DFT results

Q: What does PBE+D3(BJ) give for Zr3SnS8 in #44 (on the lattice of Mo3SnS8)?
A: The mean nearest-neighbour distance is 2.511 Å and the average Zr-site bond length (6 nearest neighbors) is 2.511 Å.